{"formula": "Mg3AgCu2", "sg": "P4/mmm", "xc": "DFT (r2SCAN)", "c-axis resistivity scaling figure of merit (ρ_0λ) [10⁻¹⁶ Ω m²]": 9.678}
{"formula": "orthorhombic Ag1 Al2 Cu2 Pt3", "sg": "Fmmm, orthorhombic", "xc": "DFT (PBEsol)", "mean atomic volume [Å³/atom]": 13.8}